Formula; Case; Theory; Remark; Result
CCHCHCHCCHC(ads) → CCHCHCHC(ads) + CHC(ads) on Ni(111); -; harmonic transition-state theory on rev-vdW-DF2; this method missed its lab check on barriers; "log10 k_fwd (s⁻¹) at 200 °C 4.8; log10 k_fwd (s⁻¹) at 300 °C 6.4; log10 k_fwd (s⁻¹) at 400 °C 7.5; lg(k_rev/s⁻¹) at 300 °C, site-normalised, unit coverages 2.9"
dissociation of adsorbed CH2CHCH2 into CH2CHCH* and H* on Si-terminated CoSi2(111); -; harmonic transition-state theory on rev-vdW-DF2; "this method missed its lab check on barriers; the barrier may be too low, as DFT didn't follow the whole path"; "log10 k_fwd (s⁻¹) at 200 °C 5.7; log10 k_fwd (s⁻¹) at 300 °C 7.1; log10 k_fwd (s⁻¹) at 400 °C 8.2; lg(k_rev/s⁻¹) at 300 °C, site-normalised, unit coverages 6.1"
reaction Al(CH3CH(CH2)CH3)3* → Al(CH3CH(CH2)CH3)2* + CH3CH(CH2)CH3* on Al-terminated θ-CuAl2(001) precovered with 21.9 Cu per nm²; surface cell area 1.83 nm²; harmonic transition-state theory on optB88-vdW//rev-vdW-DF2; "the same calculation in rev-vdW-DF2 missed its lab check on clean surfaces' barriers; the layer has a lower arrangement that the search missed; the layer is metastable; may be too fast, as any rise to the separated fragments isn't counted"; "log10 k_fwd (s⁻¹) at 200 °C 10.5; log10 k_fwd (s⁻¹) at 300 °C 10.9; log10 k_fwd (s⁻¹) at 400 °C 11.3; log10 of the probability of reaction per surface impingement from the gas at 300 °C 0.0"
reaction Mo(N(CH3)2)3(NH3)* → Mo(N(CH3)2)2(NH3)* + N(CH3)2* on Mo/N-terminated β-Mo2N(001); -; harmonic transition-state theory on rev-vdW-DF2; this method missed its lab check on barriers; "log10 k_fwd (s⁻¹) at 200 °C 11.5; log10 k_fwd (s⁻¹) at 300 °C 11.7; log10 k_fwd (s⁻¹) at 400 °C 11.9; lg(k_rev/s⁻¹) at 300 °C, site-normalised, unit coverages 3.4"
reaction Mo((CH3)3CN)2Cl2* + Zn* → Mo((CH3)3CN)2Cl* + ZnCl* on Mo(110); -; harmonic transition-state theory on optB88-vdW//rev-vdW-DF2; the same calculation in rev-vdW-DF2 missed its lab check on barriers; "log10 k_fwd (s⁻¹ per site, unit coverages) at 200 °C 8.2; log10 k_fwd (s⁻¹ per site, unit coverages) at 300 °C 9.1; log10 k_fwd (s⁻¹ per site, unit coverages) at 400 °C 9.8; lg(k_rev/s⁻¹) at 300 °C, site-normalised, unit coverages 12.7"
the reaction CHC* → CH* + C* on Al/Ir-terminated IrAl(110); -; harmonic transition-state theory on optB88-vdW//rev-vdW-DF2; the same calculation in rev-vdW-DF2 missed its lab check on barriers; "log10 k_fwd (s⁻¹) at 200 °C -8.7; log10 k_fwd (s⁻¹) at 300 °C -4.9; log10 k_fwd (s⁻¹) at 400 °C -2.2; lg(k_rev/s⁻¹) at 300 °C, site-normalised, unit coverages 3.4"
the reaction CH3CO* → CH3C* + O* on Ru(10-11); -; harmonic transition-state theory on optB88-vdW//rev-vdW-DF2; the same calculation in rev-vdW-DF2 missed its lab check on barriers; "log10 k_fwd (s⁻¹) at 200 °C 7.7; log10 k_fwd (s⁻¹) at 300 °C 8.6; log10 k_fwd (s⁻¹) at 400 °C 9.3; lg(k_rev/s⁻¹) at 300 °C, site-normalised, unit coverages -1.9"
splitting of AlH(CH3)F* into AlHF* + CH3* on the mixed aluminum/rhodium-terminated RhAl(110) surface; -; harmonic transition-state theory on RPBE//rev-vdW-DF2; -; "log10 k_fwd (s⁻¹) at 200 °C 3.5; log10 k_fwd (s⁻¹) at 300 °C 5.1; log10 k_fwd (s⁻¹) at 400 °C 6.2; log10 of the probability of reaction per surface impingement from the gas at 300 °C 0.0"
cleavage of hydrogen from surface-bound CH2NH, with CHNH and H both staying adsorbed, on tetragonal MoSi2(112) terminated by silicon; -; harmonic transition-state theory on RPBE//rev-vdW-DF2; -; "log10 k_fwd (s⁻¹) at 200 °C 2.6; log10 k_fwd (s⁻¹) at 300 °C 4.5; log10 k_fwd (s⁻¹) at 400 °C 5.7; lg(k_rev/s⁻¹) at 300 °C, site-normalised, unit coverages 7.0; log10 of the probability of reaction per surface impingement from the gas at 300 °C -3.9"
surface reaction Al(CH3)2Cl_ads → Al(CH3)Cl_ads + CH3_ads on Al3Ta(110), Al termination; -; harmonic transition-state theory on optB88-vdW//rev-vdW-DF2; "the same calculation in rev-vdW-DF2 missed its lab check on barriers; the saddle has no imaginary mode on a rigid slab"; "log10 k_fwd (s⁻¹) at 200 °C 8.6; log10 k_fwd (s⁻¹) at 300 °C 9.4; log10 k_fwd (s⁻¹) at 400 °C 10.0; lg(k_rev/s⁻¹) at 300 °C, site-normalised, unit coverages 9.9; log10 of the probability of reaction per surface impingement from the gas at 300 °C 0.0"
the reaction Si2H6* → 2 SiH3* on Si-terminated C54-TiSi2(111) precovered with 3.7 N(CH3)2 per nm²; 1.36 nm² cell; harmonic transition-state theory on r²SCAN+rVV10//rev-vdW-DF2; "the same calculation in rev-vdW-DF2 missed its lab check on clean surfaces' barriers; an adsorbed state may be short-lived; it may split as it lands; the layer rearranges into a higher form than its reference, and a lower one may exist"; "log10 k_fwd (s⁻¹) at 200 °C 3.1; log10 k_fwd (s⁻¹) at 300 °C 4.4; log10 k_fwd (s⁻¹) at 400 °C 5.3"
decomposition of surface-bound Rh(CH2CHCH2)(CO)2 to surface-bound Rh(CH2CHCH)(CO)2 and hydrogen adatom on Rh(111); -; harmonic transition-state theory on r²SCAN+rVV10//rev-vdW-DF2; "the same calculation in rev-vdW-DF2 missed its lab check on barriers; the slab's lower magnetic state isn't used"; "log10 k_fwd (s⁻¹) at 200 °C 8.0; log10 k_fwd (s⁻¹) at 300 °C 8.7; log10 k_fwd (s⁻¹) at 400 °C 9.3; lg(k_rev/s⁻¹) at 300 °C, site-normalised, unit coverages 5.3; log10 of the probability of reaction per surface impingement from the gas at 300 °C 0.0"
Si2H6* → SiH3SiH2* + H* on Co/Si-terminated CoSi(100); -; harmonic transition-state theory on rev-vdW-DF2; "this method missed its lab check on barriers; the barrier may be too low, as DFT didn't follow the whole path; it probably has a faster way to split"; "log10 k_fwd (s⁻¹) at 200 °C 11.2; log10 k_fwd (s⁻¹) at 300 °C 11.6; log10 k_fwd (s⁻¹) at 400 °C 11.8; lg(k_rev/s⁻¹) at 300 °C, site-normalised, unit coverages 7.6; log10 of the probability of reaction per surface impingement from the gas at 300 °C 0.0"
the reaction CCHCH2CCCH2CH2CHO* → CCHCH2CCCH2CH2CO* + H* on Ir(211); -; harmonic transition-state theory on r²SCAN+rVV10//rev-vdW-DF2; the same calculation in rev-vdW-DF2 missed its lab check on barriers; "log10 k_fwd (s⁻¹) at 200 °C 10.5; log10 k_fwd (s⁻¹) at 300 °C 11.0; log10 k_fwd (s⁻¹) at 400 °C 11.4; lg(k_rev/s⁻¹) at 300 °C, site-normalised, unit coverages 3.8"
CH3CH2CHC* → CH3CHCHC* + H* on Ni/Si-terminated NiSi(111); -; harmonic transition-state theory on r²SCAN+rVV10//rev-vdW-DF2; the same calculation in rev-vdW-DF2 missed its lab check on barriers; "log10 k_fwd (s⁻¹) at 200 °C 1.2; log10 k_fwd (s⁻¹) at 300 °C 3.3; log10 k_fwd (s⁻¹) at 400 °C 4.8; lg(k_rev/s⁻¹) at 300 °C, site-normalised, unit coverages 2.4"
cyclo[C(CH2CH3)(SiH3)CHCHCHCH](ads) → cyclo[C(CH2CH3)(SiH2)CHCHCHCH](ads) + H(ads) on the mixed Ru/Si-terminated (110) surface of CsCl-structured RuSi; -; harmonic transition-state theory on optB88-vdW//rev-vdW-DF2; "the same calculation in rev-vdW-DF2 missed its lab check on barriers; it probably has a faster way to split"; "log10 k_fwd (s⁻¹) at 200 °C 10.8; log10 k_fwd (s⁻¹) at 300 °C 11.2; log10 k_fwd (s⁻¹) at 400 °C 11.6; lg(k_rev/s⁻¹) at 300 °C, site-normalised, unit coverages 10.4; log10 of the probability of reaction per surface impingement from the gas at 300 °C 0.0"
Al(Me-amd)I* → Al(Me-amd)* + I* on the Al/Ni-terminated NiAl(110) surface; Me-amd: N,N'-dimethylacetamidinate; harmonic transition-state theory on RPBE//rev-vdW-DF2; the saddle has no imaginary mode on a rigid slab; "log10 k_fwd (s⁻¹) at 200 °C 13.0; log10 k_fwd (s⁻¹) at 300 °C 13.1; log10 k_fwd (s⁻¹) at 400 °C 13.1; lg(k_rev/s⁻¹) at 300 °C, site-normalised, unit coverages 8.9"
surface reaction SiH3SiH_ads → SiH3_ads + SiH_ads on Mo3Si(110), Si termination; -; harmonic transition-state theory on optB88-vdW//rev-vdW-DF2; "the same calculation in rev-vdW-DF2 missed its lab check on barriers; an adsorbate has partly split"; "log10 k_fwd (s⁻¹) at 200 °C 8.8; log10 k_fwd (s⁻¹) at 300 °C 9.5; log10 k_fwd (s⁻¹) at 400 °C 10.0"
H–I bond scission of HI* to H* + I* over the Al/Co termination of CoAl(110); -; harmonic transition-state theory on rev-vdW-DF2; "this method missed its lab check on barriers; the saddle is mainly another motion than the bond's breaking"; "log10 k_fwd (s⁻¹) at 200 °C 12.2; log10 k_fwd (s⁻¹) at 300 °C 12.2; log10 k_fwd (s⁻¹) at 400 °C 12.2; lg(k_rev/s⁻¹) at 300 °C, site-normalised, unit coverages -7.0; log10 of the probability of reaction per surface impingement from the gas at 300 °C 0.0"
cyclo[C(CH3)(SiI3)CHCHCHCH]* decomposition to adsorbed methylcyclopentadienyl and SiI3* over Si-terminated PtSi(011) (indexed with b < a < c); -; harmonic transition-state theory on RPBE//rev-vdW-DF2; -; "log10 k_fwd (s⁻¹) at 200 °C 5.5; log10 k_fwd (s⁻¹) at 300 °C 7.1; log10 k_fwd (s⁻¹) at 400 °C 8.2; log10 of the probability of reaction per surface impingement from the gas at 300 °C -10.2"
Al(CH3CH(CH2)CH3)2* + RuCl4* → Al(CH3CH(CH2)CH3)2Cl* + RuCl3* on the Al-terminated RuAl(100) surface; -; harmonic transition-state theory on rev-vdW-DF2; "this method missed its lab check on barriers; the barrier may be too low, as DFT didn't follow the whole path"; "log10 k_fwd (s⁻¹ per site, unit coverages) at 200 °C 10.3; log10 k_fwd (s⁻¹ per site, unit coverages) at 300 °C 10.6; log10 k_fwd (s⁻¹ per site, unit coverages) at 400 °C 10.9"
surface reaction CH2C(CH2)NH2* → CH2C(CH2)NH* + H* on the Ni-terminated δ-Ni2Si(100) surface (axes b < a < c); -; harmonic transition-state theory on optB88-vdW//rev-vdW-DF2; the same calculation in rev-vdW-DF2 missed its lab check on barriers; "log10 k_fwd (s⁻¹) at 200 °C 0.7; log10 k_fwd (s⁻¹) at 300 °C 3.0; log10 k_fwd (s⁻¹) at 400 °C 4.5; lg(k_rev/s⁻¹) at 300 °C, site-normalised, unit coverages 6.3"
reaction CH3CH(CH3)O* + N2H4* → CH3CH(CH3)OH* + NH2NH* on the N/Ti-terminated TiN(100) surface; -; harmonic transition-state theory on rev-vdW-DF2; "this method missed its lab check on barriers; a lower minimum lies just before the saddle"; "log10 k_fwd (s⁻¹ per site, unit coverages) at 200 °C 7.2; log10 k_fwd (s⁻¹ per site, unit coverages) at 300 °C 8.4; log10 k_fwd (s⁻¹ per site, unit coverages) at 400 °C 9.2"
surface reaction SiHOC(CH3)(CHC(CH3)(O))(ads) → acac(ads) + SiH(ads) on NiSi2(111) with Si termination; acac: acetylacetonate; harmonic transition-state theory on optB88-vdW//rev-vdW-DF2; the same calculation in rev-vdW-DF2 missed its lab check on barriers; "log10 k_fwd (s⁻¹) at 200 °C 0.2; log10 k_fwd (s⁻¹) at 300 °C 2.6; log10 k_fwd (s⁻¹) at 400 °C 4.3; lg(k_rev/s⁻¹) at 300 °C, site-normalised, unit coverages 6.4"
the reaction SiH2CH3* → SiHCH3* + H* on Si-terminated NbSi2(10-12); -; harmonic transition-state theory on r²SCAN+rVV10//rev-vdW-DF2; "the same calculation in rev-vdW-DF2 missed its lab check on barriers; further bonds break past the saddle"; "log10 k_fwd (s⁻¹) at 200 °C 13.0; log10 k_fwd (s⁻¹) at 300 °C 13.1; log10 k_fwd (s⁻¹) at 400 °C 13.1; lg(k_rev/s⁻¹) at 300 °C, site-normalised, unit coverages 9.2"
reaction Ta(N(CH3)2)3* → Ta(N(CH3)2)2* + N(CH3)2* on N-terminated ε-TaN(10-11); -; harmonic transition-state theory on rev-vdW-DF2; this method missed its lab check on barriers; "log10 k_fwd (s⁻¹) at 200 °C 7.0; log10 k_fwd (s⁻¹) at 300 °C 8.1; log10 k_fwd (s⁻¹) at 400 °C 8.8; lg(k_rev/s⁻¹) at 300 °C, site-normalised, unit coverages 2.6"
surface reaction Al(CH3)Cl_ads → AlCl_ads + CH3_ads on Al3Ti(110), Al termination; -; harmonic transition-state theory on rev-vdW-DF2; this method missed its lab check on barriers; "log10 k_fwd (s⁻¹) at 200 °C 7.6; log10 k_fwd (s⁻¹) at 300 °C 8.4; log10 k_fwd (s⁻¹) at 400 °C 9.0; lg(k_rev/s⁻¹) at 300 °C, site-normalised, unit coverages 12.1"
reaction Ti(N(CH3)2)2* + H* → Ti(N(CH3)2)* + HN(CH3)2* on Si-terminated TiSi(210) (axes b < c < a); -; harmonic transition-state theory on rev-vdW-DF2; "this method missed its lab check on barriers; a lower minimum lies just before the saddle; only an estimate, as no saddle converged"; "log10 k_fwd (s⁻¹ per site, unit coverages) at 200 °C -2.7; log10 k_fwd (s⁻¹ per site, unit coverages) at 300 °C 0.1; log10 k_fwd (s⁻¹ per site, unit coverages) at 400 °C 2.0"
cyclo[CH(O)CH2CHCHCHCH2CH2CH]* + O* → cyclo[CH(O)CH2CHCHCHCHCH2CH]* + OH* on Cu(111); -; harmonic transition-state theory on r²SCAN+rVV10//rev-vdW-DF2; the same calculation in rev-vdW-DF2 missed its lab check on barriers; "log10 k_fwd (s⁻¹ per site, unit coverages) at 200 °C 7.6; log10 k_fwd (s⁻¹ per site, unit coverages) at 300 °C 8.6; log10 k_fwd (s⁻¹ per site, unit coverages) at 400 °C 9.3; lg(k_rev/s⁻¹) at 300 °C, site-normalised, unit coverages 3.7"
MoF6* + Si* → MoF5* + SiF* on Si-terminated Mo5Si3(110); -; harmonic transition-state theory on RPBE//rev-vdW-DF2; "the saddle is only one stage's, and another may be higher; DFT didn't follow the whole path"; "log10 k_fwd (s⁻¹ per site, unit coverages) at 200 °C 5.2; log10 k_fwd (s⁻¹ per site, unit coverages) at 300 °C 6.6; log10 k_fwd (s⁻¹ per site, unit coverages) at 400 °C 7.6; lg(k_rev/s⁻¹) at 300 °C, site-normalised, unit coverages -3.4"
CH3CH2CH2* ⟶ CH3CH2CH* + H* at the Al-terminated (110) facet of γ-phase TiAl; -; harmonic transition-state theory on rev-vdW-DF2; this method missed its lab check on barriers; "log10 k_fwd (s⁻¹) at 200 °C 6.8; log10 k_fwd (s⁻¹) at 300 °C 7.7; log10 k_fwd (s⁻¹) at 400 °C 8.4; lg(k_rev/s⁻¹) at 300 °C, site-normalised, unit coverages 2.5"